Task: estimate the r2SCAN on HSE06 geometries result for a N interstitial defect in wurtzite zinc oxide (P63mc) (charge 0, spin 1/2, about Cs symmetry, nucleus: O with 4 Zn at 1.96 to 1.97 Å, 3.21 Å from the atom with the most spin, mean of 2 alike).
Answer: atomic spin population (Voronoi partitioning) 0.004 electrons

Task: estimate the r2SCAN result for an O atom (bonded to 2 Ga; to 1 In and 2 Ga without the defect; 3.74 Å from the defect) at interstitial H (charge -1; as a hydroxyl; nearest metals Ga at 2.4 Å, Ga at 2.5 Å, In at 2.5 Å, Ga at 3.3 Å and Ga at 3.5 Å) in amorphous indium gallium zinc oxide with an atomic ratio of In:Ga:Zn = 1:4:1 (remark: not checked against measurements; a learned potential made the glass; the structure isn't a minimum in HSE06; metals trap two of the electrons, and in HSE06 such forms are almost never as stable as charge +1; includes a lasting rearrangement of the glass; without the cell's charged background, about 0.2 eV higher per unit of positive charge; with the core hole its sign may differ).
Answer: O 1s binding energy shift without final-state effects, relative to the O average in the defect-free film -0.52 eV and O 1s binding energy shift in the initial-state approximation, relative to the same atom without the defect -1.39 eV

Task: estimate the RPBE//rev-vdW-DF2 result for HCOOH* → CHOH* + O* over Mo(110) carrying 1.1 PhMe/nm² (1.75 nm² cell) (remark: not checked against measurements).
Answer: energy change of the surface reaction, each species adsorbed on its own -1.01 eV

Task: estimate the r2SCAN result for IrSi (Pnma) (MnP-type structure, axes b < a < c, in tension along [010], other stresses relaxed).
Answer: lateral strain ε_lat parallel to [100] at 15% axial extension -2.8 %

Task: estimate the LAK on r2SCAN geometries result for an O atom (neighbours Zn at 1.91 Å (which has 5 O), Zn at 1.92 Å (4 O), In at 2.24 Å (4 O); 3.1 Å from the defect) at an O vacancy (charge 0; the missing O was bonded to 3 In; nearest metals In at 1.3 Å, In at 1.7 Å, In at 3.4 Å, Zn at 3.5 Å and In at 3.5 Å) in amorphous In-Zn mixed oxide with a molar In-to-Zn ratio of 2:1 (remark: such values missed their lab check; a learned potential made the glass; the structure isn't a minimum in HSE06; it may ionize in a larger cell; includes a lasting rearrangement of the glass).
Answer: oxygen-17 quadrupolar coupling C_Q 2.29 MHz and η (EFG) 0.36

Task: estimate the RPBE result for an unbroken, regular Hf-O bond in the vicinity of the a-HfO2-on-a-SiO2 interface (model no. 2) (0.9 Å into the amorphous HfO2 from interface 1, total charge 0, reaction: among the atoms of Hf-O + H2, a step that breaks Hf-O and H-H and forms Hf-O, Hf-H, Hf-O and O-H) (remark: one path at one site in one model; may include a change elsewhere in the stack; the end differs between HSE06 and r2SCAN; not checked against measurements).
Answer: final-state energy relative to the isolated neutral site and gas-phase H2 2.25 eV

Q: What does G0W0@ωB97X-D3(BJ)//ωB97X-D3(BJ) give for gaseous Mo(NtBu)2H (name: bis(tert-butylimido)hydridomolybdenum) (remark: not checked against measurements)?
A: The binding energy of occupied level 7, counted from the highest, with levels of like energy grouped is 10.3 eV, the binding energy of occupied level 8, counted from the highest, with levels of like energy grouped is 10.8 eV, the binding energy of occupied level 9, counted from the highest, with levels of like energy grouped is 11.9 eV, the binding energy of occupied level 10, counted from the highest, with levels of like energy grouped is 12.3 eV, the binding energy of occupied level 11, counted from the highest, with levels of like energy grouped is 12.7 eV and the binding energy of occupied level 12, counted from the highest, with levels of like energy grouped is 12.9 eV.

Task: estimate the DD-r2SCAN result for an In interstitial in cubic indium phosphide (F-43m) (net spin 0 μB at charge +3 and 1 μB at charge +2).
Answer: trap level E_t − E_v (2+/3+) 0.64 eV and trap depth E_c − E_t (2+/3+) 0.84 eV

Q: What does r2SCAN give for Sb substituting for Ta in amorphous Ru50Ta50 (mean over sites) (remark: not checked against measurements; a learned potential made the glass; only 2 sites gave a value)?
A: The formation energy of the substitutional atom, bulk Sb and Ta references is 0.73 eV.

Q: What does HSE06 at r2SCAN's lattice give for C on As's site next to interstitial H in zinc-blende AlAs (F-43m) (charge -2, C2v symmetry, local vibrational mode: the highest of 14, an asymmetric Al-H-Al stretch)?
A: The harmonic vibrational frequency (64-site supercell, single k-point) is 1239 cm-1.

Task: estimate the r2SCAN-D4//ωB97X-D3(BJ) result for the gas-phase silylation reaction Pt(CH3)2(cod) + Si2Cl6 ⟶ Pt(SiCl3)(CH3)(cod) + SiCl3CH3 (cod: 1,5-cyclooctadiene) (remark: not checked against measurements; part of the path wasn't followed, so the barrier may be higher).
Answer: singlet TS enthalpy at 298 K with respect to the isolated reactants (step 1 of 2) 127.9 kJ mol⁻¹

Task: estimate the CCSD(T)//ωB97X-D3(BJ) result for the gas-phase dissociation MgCp(NHMe) → MgCp + NHMe (remark: not checked against measurements).
Answer: ΔE_diss(0 K) 3.21 eV

Task: estimate the rev-vdW-DF2 on r2SCAN+rVV10 geometries result for one Cl2 molecule on a free-standing h-BN monolayer with a pore of four hexagons fused like pyrene (16 atoms removed), each of the 10 pore-edge atoms saturated by one H (the relaxed defect's two sides differ, and one is called the upper) (remark: r2SCAN+rVV10 missed its lab check on the few such cases measured; bonds of the sheet break open; the molecule pulls one of the sheet's atoms from its place; HCl comes free of the sheet; one such state, which may not be the lowest).
Answer: energy relative to the free gas (dissociated) -2.39 eV

Task: estimate the r2SCAN result for a Ga atom (bonded to 4 O; 2.49 Å from the defect) at interstitial H (charge -1; as a hydroxyl; nearest metals Ga at 2.3 Å, Ga at 2.5 Å, In at 2.5 Å, In at 3.2 Å and In at 3.2 Å) in amorphous In-Ga mixed oxide with a molar In-to-Ga ratio of 1:1 (remark: not checked against measurements; a learned potential made the glass; metals trap two of the electrons, and in HSE06 such forms are almost never as stable as charge +1; includes a lasting rearrangement of the glass; without the cell's charged background, about 0.2 eV higher per unit of positive charge; with the core hole its sign may differ).
Answer: Ga 1s binding energy shift without final-state effects, relative to the Ga average in the defect-free film -0.01 eV and Ga 1s binding energy shift in the initial-state approximation, relative to the same atom without the defect 0.12 eV

Q: What does r2SCAN+rVV10 give for the reaction Ge-Se + H2O → Ge-OH + H-Se of one molecule with one Ge-Se bond in GeSe in the amorphous state (at one 2.47 Å bond picked as typical, with the attacked Ge bonded to 2 Se and 2 Ge, and the leaving Se to 3 Ge at angles of 111° and 116° to the bond, in the product) (remark: a learned potential made the glass)?
A: The leaving-group distance d(Ge–Se_lg) at the attacked Ge is 3.23 angstrom, the distance from the molecule-derived O to the attacked Ge site is 1.85 angstrom, the distance of the transferred hydrogen atom from the molecule's oxygen atom is 3.37 angstrom and the distance d(Se–H) between the leaving and transferred atoms is 1.48 angstrom.

Task: estimate the r2SCAN result for interstitial H in amorphous Ga-Sn oxide (Ga:Sn = 1:1) (mean over sites) (remark: a learned potential made the glass; not checked against measurements).
Answer: minimum activation energy for a single proton jump to another O, charge state +1 0.64 eV

Task: estimate the r2SCAN+rVV10 result for the band of the N-C stretch of CH3 bonded to N (mixed with the N-C stretch of CH2 bonded to C and N; C-C stretch of CH3 bonded to C; the higher in wavenumber of 2 such; one mode per cell) at the reacting site before the step N-Hf(NH2)(NEtMe)2* + NH3 → N-Hf(NH2)2(NEtMe)* + HNEtMe (earlier: Hf(NEtMe)4 binds at N-H and loses NEtMe as HNEtMe, then NH3 replaces the grafted group's NEtMe with NH2, releasing HNEtMe) on β-Si3N4(0001) with 6.0 NH2 and 6.0 NH per nm² (1.5 nm² cell).
Answer: mean length of the bonds involved in the stretch 1.451 angstrom, longitudinal Cartesian force constant between the bonded atoms 19.5 eV/Å² and contribution of the assigned motion to the band 37 %

Q: What does HSE06 give for the complex formed by substitutional Ta on the Hf site and substitutional Y on the Zr site in ordered Hf0.5Zr0.5O2 (Pc) (polar orthorhombic phase, Hf and Zr in alternate (001) planes, charge -1, spin 1/2, about C1 symmetry, nucleus: Zr with 7 O at 2.05 to 2.25 Å, 3.46 Å from the atom with the most spin) (remark: hardly checked against measurements for such a metal; the isotropic part is numerically unsure by about 3 MHz; the isotropic part lacks core polarization)?
A: The smallest-magnitude principal value of the ⁹¹Zr hyperfine tensor is -8.40 MHz, the A(⁹¹Zr) principal value (middle in magnitude) is -8.97 MHz and the ⁹¹Zr principal hyperfine coupling constant of largest magnitude is -9.89 MHz.

Q: What does HSE06 on r2SCAN geometries give for a Ga atom (bonded to 5 O at 1.84 to 2.00 Å) in amorphous Ga-Zn mixed oxide with a molar Ga-to-Zn ratio of 5:1 (defect-free, quenched sample 8) (remark: such values missed their lab check; a learned potential made the glass; the sign means little, as η is near 1)?
A: The gallium-71 quadrupolar coupling C_Q is -9.7 MHz.

Q: What does r2SCAN+rVV10 give for a gain peak (mostly the symmetric C-H stretch of CH3 bonded to N) in the infrared difference spectrum (after less before, reacting groups only, field normal to the surface, 20 cm-1 line width) of the step Zr-O-H* + Hf(NMe2)4 → Zr-O-Hf(NMe2)3* + HNMe2 (earlier: ZrCl4 binds at O-H and loses Cl as HCl, then H2O replaces the grafted group's Cl with OH, releasing HCl (three times)) on Q³ α-cristobalite SiO2(101) surface (4.9 SiOH nm⁻²) (1.6 nm² cell) (remark: such values missed their lab check in r2SCAN+rVV10; the product may have lower forms)?
A: The harmonic frequency ω is 2936 cm-1.

Q: What does harmonic transition-state theory on r2SCAN+rVV10//rev-vdW-DF2 give for the reaction IrCp(CO)2* → IrCp(CO)* + CO* on Ir(111) precovered with 1.2 (Cp) per nm² (1.61 nm² cell) (remark: the same calculation in rev-vdW-DF2 missed its lab check on clean surfaces' barriers; may be too fast, as any rise to the separated fragments isn't counted)?
A: The log10(reaction probability per collision from the gas) at 300 °C, site blocking by the layer ignored is 0.0.

Q: What does r2SCAN give for an O atom (bonded to 2 In and 1 Ga at 1.84 to 2.17 Å) in amorphous In-Ga mixed oxide with a molar In-to-Ga ratio of 2:1 (defect-free, quenched sample 7) (remark: such values missed their lab check; a learned potential made the glass)?
A: The oxygen-17 quadrupolar coupling C_Q is 4.98 MHz and the η (EFG) is 0.42.

Task: estimate the HSE06 ΔSCF on r2SCAN geometries result for a Zn atom (with a share of the trapped electrons; neighbours O at 1.93, 2.02 and 2.17 Å; nearest metal Zn at 2.43 Å; 1.61 Å from the defect) at an O vacancy with one H 2.6 Å away (charge -1; as H on metal; the missing O was bonded to 4 Zn; the metals nearest to the vacant site are Zn at 1.5 Å, Zn at 1.6 Å, Zn at 1.8 Å, Zn at 2.1 Å and Zn at 3.5 Å) in amorphous Ga-Zn mixed oxide with a molar Ga-to-Zn ratio of 1:2 (remark: not checked against measurements; a learned potential made the glass; metals trap two of the electrons, and in HSE06 such forms are almost never as stable as charge +1; without the cell's charged background, about 0.2 eV higher per unit of positive charge).
Answer: Zn 2p XPS binding energy shift vs. the mean over Zn atoms in the defect-free film -0.23 eV

Task: estimate the HSE06 result for an O vacancy with added N near the interface of amorphous SiO2 on amorphous InGaZnO4 (6.4 Å into the amorphous InGaZnO4 from interface 1) (remark: one site in one model; a nearby site is lower; a lower state of another sort isn't counted; a lower structure may be missing; the defect moves or rebonds away from this site; includes a wider rearrangement of the stack; an unsure charge correction; not checked against measurements).
Answer: DFT reaction energy of passivation against N2 molecules, E_F at mid-gap in amorphous InGaZnO4 (negative values exothermic) -1.10 eV and reaction energy of passivation by NH3 with release of 3/2 H2, Fermi level at midgap of amorphous InGaZnO4 (negative = exothermic) 0.01 eV